Formula	Symmetry	Functional	Electrons per atom (filled shells, Ba 5p)	Band centre from the Fermi level (filled shells, Ba 5p) [eV]	Electrons per atom (filled shells, Sn 5s)	Band centre from the Fermi level (filled shells, Sn 5s) [eV]	Electrons per atom (filled shells, Sn 5p)	Band centre from the Fermi level (filled shells, Sn 5p) [eV]
Ba₃SnN	P6₃/mmc	r2SCAN+rVV10	6.0	-13.17	1.8	-6.13	3.9	-0.59